Computed values

At the LDA level, a (100)-oriented slab of hafnium tungsten oxide (HfWO4) (about 10 Å thick ({110} on the underlying tetragonal axes)) shows a work function of 5.12 eV.

According to BEEF-vdW, the (010) surface of Ta5Pd [Cmmm] (6.7 Å film) has a work function of 4.85 eV.

According to PBEsol, the β′-TiNi2Al(1 1 0) surface (6.2 Å film) has a work function of 4.25 eV.

According to HSE06, the (1 0 0) surface plane of V7Pt intermetallic [I4/mmm] (4.2 Å film) has a work function of 4.60 eV.

According to HSE06, the (11-20) surface of Ni3N [P6322] (4.5 Å film) has a work function of 4.77 eV.

According to r2SCAN+D3(BJ)-ATM+SOC, the (11-20) surface plane of TiNbMo intermetallic [P3m1] (8.9 Å film) has a work function of 4.48 eV.

At the PBEsol level, the (1 0 1) surface plane of TaNb2Mo3 intermetallic [P4/mmm] (6.1 Å film) shows a work function of 3.84 eV.

At the PBEsol level, the (0 0 1) surface plane of TiTa intermetallic [P4/nmm] (6.4 Å film) shows a work function of 3.34 eV.